First-principles data

Mg2TaN3 [C2/c] by MS2 (remark: doubtful: it includes the strain energy of another functional's geometry) -> formation energy -1.12 eV per atom
monoclinic O$_8$Pb$_2$Zr$_3$ [C2/m, monoclinic] by optB86b-vdW (remark: doubtful: it includes the strain energy of another functional's geometry) -> formation energy -2.88 eV per atom
hexagonal Au$_2$Lu [P6/mmm, hexagonal] by rev-vdW-DF2 (remark: doubtful: it includes the strain energy of another functional's geometry) -> formation energy -0.70 eV per atom
orthorhombic CuLuO$_3$ [Pbcm, orthorhombic] by r2SCAN -> formation energy -2.29 eV per atom
orthorhombic AlRuTa [Pmma, orthorhombic] by HSE06 -> formation energy -0.42 eV per atom
cubic Pb$_7$Pt$_3$ [Im-3m, cubic] by MACE-MPA-0 (machine-learned potential) -> formation energy -0.12 eV per atom
orthorhombic AgAuHg$_4$Zr$_2$ [Amm2, orthorhombic] by SOGGA -> formation energy -0.25 eV per atom
rhombohedral In$_2$MgSe$_6$Si [R-3, rhombohedral] by PBEsol -> formation energy -0.51 eV per atom
rhombohedral CdF$_6$Os [R-3, rhombohedral] by r2SCAN -> formation energy -2.04 eV per atom
monoclinic S$_4$SiSr$_2$ [P2$_1$/m, monoclinic] by PBEsol -> formation energy -1.62 eV per atom
tetragonal AgCoLa$_2$Mg [P4/mmm, tetragonal] by PBEsol -> formation energy -0.09 eV per atom
orthorhombic Be$_2$Cd$_3$Se$_5$ [Imm2, orthorhombic] by PET-OMAD-S (machine-learned potential) -> formation energy -0.62 eV per atom
rhombohedral PtS$_6$SnTi [R3, rhombohedral] by rev-vdW-DF2 -> formation energy -0.75 eV per atom
tetragonal Bi$_2$MgO$_6$ [P-42$_1$m, tetragonal] by LDA (remark: doubtful: it includes the strain energy of another functional's geometry) -> formation energy -1.49 eV per atom
C2H2Cl4 [P21/c] by rev-vdW-DF2 (remark: doubtful: it includes the strain energy of another functional's geometry) -> formation energy -0.30 eV per atom
monoclinic Au$_3$OPSe$_3$ [Cm, monoclinic] by HSE06 (remark: doubtful: it includes the strain energy of another functional's geometry) -> formation energy -0.25 eV per atom
tetragonal NOV$_4$ [I4$_1$md, tetragonal] by optB86b-vdW (remark: doubtful: it includes the strain energy of another functional's geometry) -> formation energy -1.17 eV per atom
cubic Rb$_3$Te$_4$V [I-43m, cubic] by r2SCAN+D3(BJ)-ATM -> formation energy -0.89 eV per atom
trigonal F$_9$FeTi$_2$ [P-3m1, trigonal] by LDA -> formation energy -3.44 eV per atom
hexagonal Bi$_2$PSc$_6$ [P-62m, hexagonal] by PBEsol -> formation energy -0.79 eV per atom
monoclinic Hg$_2$O$_8$Pd$_2$Pt [C2/m, monoclinic] by MACE-MPA-0 (machine-learned potential) -> formation energy -0.52 eV per atom
triclinic C$_{20}$H$_{16}$Cl$_4$Cu$_4$N$_4$ [P-1, triclinic] by HSE06+D3(BJ) -> formation energy -0.11 eV per atom
tetragonal CaIn$_4$Sc$_2$ [I4/mmm, tetragonal] by PBEsol -> formation energy -0.46 eV per atom
MoCu3 [Fm-3m] by vdW-DF2 (remark: doubtful: it includes the strain energy of another functional's geometry) -> formation energy 0.43 eV per atom
tetragonal CoLi$_4$Y$_5$ [P4/mmm, tetragonal] by r2SCAN -> formation energy 0.07 eV per atom
trigonal Cd$_4$Se$_5$TeZn$_2$ [P3m1, trigonal] by r2SCAN -> formation energy -0.70 eV per atom
trigonal Hf$_4$Se$_8$Te$_2$Ti [P3m1, trigonal] by PET-MAD-S 1.6 (machine-learned potential) (remark: doubtful: it includes the strain energy of another functional's geometry) -> formation energy -1.37 eV per atom
tetragonal CdIrLi$_2$ [I4/mmm, tetragonal] by PET-OMat-S (machine-learned potential) -> formation energy -0.10 eV per atom
tetragonal CoNi$_5$Pt$_4$ [P4/mmm, tetragonal] by LDA -> formation energy -0.04 eV per atom
monoclinic ClPSe [P2$_1$/m, monoclinic] by vdW-DF2 -> formation energy -0.26 eV per atom
monoclinic ordered Si$_{0.75}$Ge$_{0.25}$C [Cm, monoclinic], Cm chemical order, 38% hetero-pairs by r2SCAN -> formation energy -0.18 eV per atom
trigonal HfSe$_2$Te$_2$Zr [P-3m1, trigonal] by OFR2 (remark: doubtful: it includes the strain energy of another functional's geometry) -> formation energy -1.20 eV per atom